With rev-vdW-DF2, we obtain for the neutral sulfur vacancy (V_S) (site 2 of 3) in monoclinic Cd5PbS3Te3 (Cm, no. 8) (relative to the pure elements, supercell of 36 atoms) (remark: doubtful: it includes the strain energy of another functional's geometry) a formation energy E_f of 2.91 eV.
With MACE-MPA-0 (machine-learned potential), we obtain for the neutral germanium vacancy (V_Ge) (9-fold site) in hexagonal NbTiGe (P-62m, no. 189) (relative to the pure elements, supercell of 27 atoms) a formation energy E_f of 3.71 eV.
With mBEEF, we obtain for the neutral arsenic vacancy (V_As) (next to 2 B and 2 Ga) in orthorhombic Ga3B2As5 (Imm2, no. 44) (relative to the pure elements, supercell of 50 atoms) (remark: doubtful: it includes the strain energy of another functional's geometry) a formation energy E_f of 3.22 eV.
With GGA-PBEsol, we obtain for the neutral oxygen vacancy (V_O) (4-fold site) in tetragonal Hf2GaRbO6 (P4/mmm, no. 123) (relative to the pure elements, supercell of 30 atoms) a formation energy E_f of 1.94 eV.
Calculations on the neutral yttrium vacancy (V_Y) in monoclinic BiYK2S4 (P2/m, no. 10) (relative to the pure elements, supercell of 32 atoms) with optB86b-vdW (remark: doubtful: it includes the strain energy of another functional's geometry) yield a formation energy E_f of 9.69 eV.
With MS0, we obtain for a neutral Ba vacancy in BaZnIn3 (I4mm) (25-atom cell, from the pure elements) (remark: doubtful: it includes the strain energy of another functional's geometry) a formation energy E_f of 3.29 eV.
Calculations on neutral antisite zirconium on the arsenic sublattice (Zr_As) in orthorhombic IrZrAs (Imm2, no. 44) (relative to the pure elements, supercell of 24 atoms) with MACE-MPA-0 (machine-learned potential) yield a formation energy E_f of 1.00 eV.
Calculations on the neutral tin vacancy (Vac_Sn) (12-fold site) in monoclinic Sn4V6Zr (C2/m, no. 12) (relative to the pure elements, supercell of 33 atoms) with r²SCAN yield a formation energy E_f of 3.39 eV.
Calculations on the neutral platinum vacancy (V_Pt) (site 4 of 5) in monoclinic Pt8Y2P (Cm, no. 8) (relative to the pure elements, supercell of 33 atoms) with r²SCAN yield a formation energy E_f of 1.90 eV.
Calculations on the neutral zinc vacancy (V_Zn) in cubic Ta2ZnN4 (Fd-3m, no. 227) (relative to the pure elements, supercell of 28 atoms) with MACE-MPA-0 (machine-learned potential) yield a formation energy E_f of 3.15 eV.
Calculations on neutral antisite platinum on the silicon sublattice (Pt_Si) in orthorhombic ordered TiPtGe0.6Si0.4 (Imm2, no. 44) (relative to the pure elements, supercell of 30 atoms) with GGA-PBEsol (remark: doubtful) yield a formation energy E_f of 2.71 eV.
With optB88-vdW, we obtain for a neutral Sn vacancy in Ca3PtGa3Sn2 (P31m) (27-atom cell, from the pure elements) (remark: doubtful: it includes the strain energy of another functional's geometry) a formation energy E_f of 0.77 eV.
Calculations on a neutral Se vacancy (site 5 of 6) in Pt5S3Se6Te (P3m1) (45-atom cell, from the pure elements) with rVV10 yield a formation energy E_f of 1.72 eV.
With r2SCAN+D3(BJ), we obtain for the neutral aluminum vacancy (V_Al) (site 3 of 3) in tetragonal ordered Mg0.5Zn1.5LaAl2 (P-4m2, no. 115) (relative to the pure elements, supercell of 30 atoms) (remark: doubtful: it includes the strain energy of another functional's geometry) a formation energy E_f of 1.14 eV.
Calculations on a neutral Ca vacancy (13-fold site) in Ca3Mg4Ge4 (C2/m) (33-atom cell, from the pure elements) with GGA-PBEsol yield a formation energy E_f of 2.06 eV.
With r2SCAN+SOC, we obtain for a neutral Sc-on-Ga antisite in Sc5Ga2Si (Fmmm) (32-atom cell, from the pure elements) (remark: doubtful: it includes the strain energy of another functional's geometry) a formation energy E_f of 3.19 eV.
Calculations on the neutral chlorine vacancy (V_Cl) (1-fold site) in monoclinic MnCl4 (P2/c, no. 13) (Cl-rich environment, 30 atoms per supercell) with r2SCAN+rVV10 yield a formation energy E_f of 0.76 eV.
Calculations on a neutral Al vacancy in CrFe2Al (P4/mmm) (32-atom cell, from the pure elements) with GGA-PBEsol yield a formation energy E_f of 2.91 eV.
With rVV10, we obtain for the neutral sulfur vacancy (V_S) (site 1 of 5) in monoclinic ReMo3S5Se3 (Cm, no. 8) (relative to the pure elements, supercell of 24 atoms) a formation energy E_f of 3.20 eV.
With PET-MAD-S 1.6 (machine-learned potential), we obtain for the neutral germanium vacancy (V_Ge) (site 5 of 7) in orthorhombic Ge7C (Imm2, no. 44) (C-rich environment, 32 atoms per supercell) a formation energy E_f of 2.55 eV.
With DFT-LDA, we obtain for neutral interstitial sulfur (S_i) in rhombohedral ordered CdS0.875Se0.125 (R3m, no. 160) (relative to the pure elements, supercell of 48 atoms) (remark: doubtful: it includes the strain energy of another functional's geometry) a formation energy E_f of 1.24 eV.
Calculations on neutral antisite rhodium on the zinc sublattice (Rh_Zn) (next to 12 Zn) in cubic Zn7Rh (Fm-3m, no. 225) (Rh-rich environment, 32 atoms per supercell) with r2SCAN+D3(BJ)-ATM yield a formation energy E_f of -1.47 eV.
Calculations on neutral antisite niobium on the aluminum sublattice (Nb_Al) (site 1 of 4) in trigonal Al9CoMoNb (P312, no. 149) (relative to the pure elements, supercell of 36 atoms) with GGA-PBEsol yield a formation energy E_f of 0.05 eV.
Calculations on the neutral tellurium vacancy (V_Te) (next to 1 Cd, 2 Pb and 3 Sn) in monoclinic Sn2CdPbTe4 (P2/m, no. 10) (relative to the pure elements, supercell of 32 atoms) with HSE (remark: doubtful: it includes the strain energy of another functional's geometry) yield a formation energy E_f of 2.14 eV.